DFT results

We ran r2SCAN on YNiGa3 (Pnma) and found that its B_0 is 100 GPa.

We ran the study of a defect (r2SCAN, against HSE06's band edges) on an Ag-on-Zn substitution (Ag_Zn) in Zn3BeO4 (I-42m, tetragonal) and found that its defect formation energy for a midgap Fermi level, minimized over the allowed atomic chemical potentials is 1.58 eV.

When Mn12Ge5 (R32, rhombohedral) is calculated with r2SCAN, the calculated band gap E_g is 0.00 eV.

We ran r2SCAN+rVV10 on the (010) surface of Ba3SiS5 (Pnma, orthorhombic) and found that its E_surf is 0.59 J/m².

When CaGeO3 wollastonite (P-1) is calculated with HSE06, the calculated E_g (direct) is 5.55 eV.

We ran r2SCAN on the (110) surface of Pr3Ni6Si2 (Im-3m, cubic) (remark: on the PrNiSi side of (110), N next to Pr, H to Pr and Si) and found that its NH3 dissociated-state energy with the fragments next to each other (r2SCAN meta-GGA) is -1.87 eV.

We ran r2SCAN on a neutral Zn vacancy defect (Vac_Zn) in Zn2GeSiP4 (I-4, tetragonal) and found that its change in total cell magnetization due to one vacancy is 0.00 Bohr magnetons.

When LiAgGa2 (I-4m2, tetragonal) is calculated with r2SCAN+rVV10, the magnetization M is 0.00 μ_B/atom.

We ran r2SCAN on the (331) surface of Co2VGe (Fm-3m, cubic) and found that its E_surf is 2.22 J/m².

When gasparite-(La) (lanthanum orthoarsenate) is calculated with HSE06, the calculated band gap E_g is 6.41 eV.

When Sr2AuSb (Fm-3m, cubic) is calculated with r2SCAN+rVV10, the formation enthalpy is -1.05 eV per atom.

When Fe30Pd23 (R-3, rhombohedral) is calculated with r2SCAN, the largest local moment is 3.27 Bohr magnetons, the saturation magnetic polarisation J_s is 1.56 T, the magnitude of the spin polarisation P at the Fermi energy is 63 % and the min(E_non-FM) − E_FM is 38 meV per magnetic atom.

We ran r2SCAN on Zr2N (P-3m1) and found that its shear elastic modulus is 74 GPa and its Young's modulus is 193 GPa.

We ran r2SCAN on cadmium orthogermanate (R-3, rhombohedral) and found that its magnetization M is 0.00 μ_B/atom.

We ran r2SCAN on yttrium hexaboride (Pm-3m, cubic) (partner: Ag(111), face: (1 1 1)) and found that its r2SCAN work of adhesion to Ag(111) is 1.33 J/m², its wetting ratio with the silver (111) surface calculated using the r²SCAN meta-GGA is 0.73 and its interfacial energy with Ag(111) (r2SCAN) is 1.00 J/m².

When Bi3Nb12WO36 (P1, triclinic) is calculated with r2SCAN, the cell volume per atom is 12.9 A^3/atom.